Computed values

At the LAK on r2SCAN geometries level, an O atom (bonded to 2 In, 1 Ga and 1 Zn; 2.99 Å from the defect) at an O vacancy holding one H (charge -1; as H on metal; the missing O was bonded to 1 In, 1 Ga and 1 Zn; nearest metals Ga at 1.4 Å, In at 1.7 Å, Zn at 2.2 Å, Zn at 3.3 Å and In at 3.5 Å) in InGaZnO₄ with an amorphous structure (remark: such values missed their lab check; a learned potential made the glass; metals trap two of the electrons, and in HSE06 such forms are almost never as stable as charge +1) shows a ¹⁷O C_Q of -1.25 MHz.